DFT results

According to PBEsol, ZrIrP in Pnma has a Debye temperature ΘD from the average sound velocity of 428.8 K.
At the PET-OMat-S (machine-learned potential) level, Sn8Ni4Pt3Pd in I4mm, #107 (remark: doubtful: the cell and its end members may not have kept one structure) shows an E_mix (ref. PdNiSn2 and PtNiSn2, both P4mm) of -0.007 meV/atom.
At the HSE06 level, a neutral Se vacancy (3-fold site) in NaAlSe2 in C2/m (32-atom cell) shows a calculated largest eigenvalue gap in the neighborhood of the Fermi level of 2.788 eV and a calculated E_LUMO − E_HOMO of 2.788 eV.
According to rSCAN, Nb2TaSi2 in P4/mbm, #127 has a mean density of states in a window of roughly ±0.4 eV centred on EF of 0.521 states/eV per atom.
At the HSE06 level, the (001) face of BeLiN in P21/c, #14 (slab thickness = 4.7 Å) shows an ionization energy of 5.59 eV.
At the PBEsol level, the (101) surface of MnCo3Al2 in P4/mmm (10.7 Å film) shows a mean nearest-neighbour (NN) spacing of 2.408 Å, a geometric slab thickness excluding atomic radii of 9.687 Å and a min. internuclear distance of 2.378 Å.
At the HSE06 level, the neutral Ge_Nb defect in ScGeNbO6 in P42nm, #102 (cell size N_atoms = 36) shows a calculated largest eigenvalue gap in the neighborhood of the Fermi level of 3.057 eV, a calculated E_LUMO − E_HOMO of 0.334 eV, a M_tot per cell of 1 Bohr magnetons and a maximum site-projected spin moment of 0.242 Bohr magnetons.
At the PBEsol level, the (110) face of Gd2Ge2O7 in C2/m, #12 (slab thickness = 16.6 Å) shows a maximum site-projected spin moment of 6.859 Bohr magnetons.
At the SOGGA level, the (010) surface of UCdO4 in Cmmm (10.6 Å film) shows an ionization energy of 6.59 eV.
At the r2SCAN level, a neutral C interstitial in Mg4Bi3 in I-43d (28-atom cell) shows a mean density of states in a window of roughly ±0.4 eV centred on EF of 0.231 states/eV per atom.
At the r2SCAN level, PbCdRb2 in Cmcm, #63 shows a unit-cell parameter a of 11.48 Å, a length of lattice vector b of 8.874 Å and a cell length c of 6.765 Å.
At the PBEsol level, B2 W0.5Mo0.5 in Pm-3m, #221 shows a mean density of states in a window of roughly ±0.4 eV centred on EF of 0.553 states/eV per atom.